SrEuAu2P2 [Imm2] | LDA+U | net spin moment: 1.2 μ_B/atom
Co2AgGa2 [P-3m1] | DFT (LDA) | net spin moment: 0.0 μ_B/atom